Computed values

clean Ir(111), surface Ir atom (bonded to 9 Ir, and to Cl of the adsorbate; 0.1 Å above the adsorbate-free surface's top heavy atom; one of 3 alike) beside intact adsorbed GeCl4, surface coverage 0.98 nm⁻²; PBEsol ΔSCF on r2SCAN+rVV10 geometries (remark: its lab check passed, but had no case like this; partly dissociated, with a bond stretched by over 18%; at best metastable, as a reacted form is lower); EB(Ir 4f7/2) (EF = 0, calibrated to one experimental line) 60.64 eV; Ir 4f7/2 relative binding energy (substrate line set to zero) -0.17 eV